First-principles data

compound, symmetry, system, functional, remark, result, experimental value
TiMoS2Se2, P-6m2, "neutral S-on-Se antisite, 24-atom cell, from the pure elements", r²SCAN+D3(BJ), -, defect formation enthalpy ΔHf -0.41 eV, -
GeSi3, R-3, -, r2SCAN, -, average volume per atom 18.8 Å^3/atom, -
NaSrAs, "P-62m, #189", -, GLLB-SC, -, computed Eg (direct) 2.504 eV, -
1T-chromium ditelluride, -, "nanosheet, 4L", rVV10, -, mean nearest-neighbour distance 2.723 Å; thickness excluding van der Waals radii 21.81 Å; mean interlayer distance 6.208 Å, -
PtAl4, I4/m, "(110) surface, 4.4 Å film", PBE, doubtful: it includes the strain energy of another functional's geometry, surface energy 1.13 J m⁻², -
Ru (elemental ruthenium), -, "(0001)-oriented slab, ~11 Å thick, outermost Ru replaced by Pt", optB88-vdW, -, average DOS within approximately ±0.2 eV of the Fermi level 0.861 states/eV per atom, -
Al3In2GaN6, "P1, #1", -, PBE, -, empirically estimated Vickers hardness 13.86 GPa; longitudinal wave speed cL in a polycrystal 7.436 km s⁻¹; transverse elastic wave velocity in the polycrystal 4.204 km s⁻¹; Debye temperature ΘD from the average sound velocity 601.9 K, -
YSc2AlN4, "P1, #1", -, PBEsol, -, formation enthalpy -1.71 eV per atom, -
In2GaAsSb2(11-20), "P3m1, #156", 9.0-Å-thick slab, PBEsol, -, ionization potential 4.73 eV, -
Na2Zn2O3, P43212, "N substituting for O (4-fold site), 1 in 12", r2SCAN, doubtful, highest spin moment of any atom 0.563 μ_B, -
Ga2Al2Sb3As(11-20), "R3m, #160", 10.8-Å-thick slab, rev-vdW-DF2, -, ionization potential 4.78 eV, -
Cu2Ga2SSe3, "C2, #5", "V_S (q = 0) center, supercell size: 32 atoms, reference: pure elements", LDA, doubtful: it includes the strain energy of another functional's geometry, defect formation enthalpy ΔHf 3.18 eV, -
A-lanthanum sesquioxide(0001), -, 18.1-Å-thick slab, PBEsol, -, electron affinity 1.62 eV, La2O3 (P-3m1): electron affinity 1.9 eV
Li3PSe4 (lithium tetraselenophosphate), "I-42m, #121", -, PET-OMAD-S+D3(BJ) (machine-learned potential), -, formation enthalpy -0.72 eV per atom, -
GeSi2N4(0 1 0), "P21/m, #11", 7.5-Å-thick slab, PBE, -, electron affinity 4.87 eV, -
InGa2N3, "I-4m2, #119", "Sn_Ga center, +2% biaxial strain in the (001) plane (indexed on the ordered cell), 1 in 10", r2SCAN, -, computed widest gap in the density of states around EF 0.760 eV; computed highest occupied to lowest unoccupied eigenvalue gap 0.000 eV, -